First-principles data

trimethyl(pyrrolidino)silane adsorbed on amorphous Al2O3 with 7.2 OH per nm², associative (non-dissociative) adsorption at 0.90 nm⁻²; r2SCAN+rVV10 (remark: one small patch, and a learned potential made the glass; the surface is metastable, as it has a lower form; a bond of the surface opens); energy cost of deforming the surface to its adsorbed geometry 1.10 eV; deformation energy of the adsorbate 0.47 eV; interaction energy of the deformed adsorbate and surface -2.76 eV; nonlocal vdW term of the adsorption energy -0.64 eV
amorphous InGaZnO4 (cooled at 270 K/ps), O atom (of those within 4 Å) whose 1s level changes most at interstitial H (charge -1); LAK ΔSCF on r2SCAN geometries (remark: not checked against measurements; a learned potential made the glass; without the cell's charged background, about 0.2 eV higher per unit of positive charge; some sites aren't minima in HSE06; some sites include a lasting rearrangement of the glass; most sites probably have a lower form); mean O 1s core-level binding-energy shift over 32 sites (relative to the O mean in the defect-free film) -0.24 eV; ΔBE(O 1s) relative to the O mean in the defect-free film (min of 32 sites) -1.22 eV; E$_{b}$(O 1s, highest of 32 sites) − E$_{b}$(O 1s, defect-free film mean) 0.45 eV; relative O 1s binding energy (O mean in the defect-free film set to zero), mean across the 3 sites with 1 Ga + 3 Zn coordination 0.09 eV; relative O 1s binding energy (O mean in the defect-free film set to zero), mean across the 6 sites with 2 In + 1 Ga coordination -0.17 eV; relative O 1s binding energy (O mean in the defect-free film set to zero), mean across the 3 sites with 1 In + 2 Ga coordination -0.12 eV
rutile germanium(IV) oxide, Y$_{\mathrm{Ge}}$, charge state -1, free-carrier scattering neglected, defect concentration 1 × 10²⁰ cm⁻³, directionally averaged; r2SCAN + T-matrix and Boltzmann transport (remark: this method missed its lab check on dopants that give free carriers; the defect's scattering is probably a little low; rough, as an atom is too loosely held to be harmonic); thermal conductivity (lattice part, 200 K) 61.9 W m-1 K-1; thermal conductivity (lattice part, 400 K) 30.0 W m-1 K-1; thermal conductivity (lattice part, 600 K) 20.0 W m-1 K-1
reaction MoH(Cp)* → MoH* + (Cp)* on Mo(321); RPBE//rev-vdW-DF2 (remark: only an estimate, as no saddle converged); transition-state energy relative to the adsorbed reactant 1.29 eV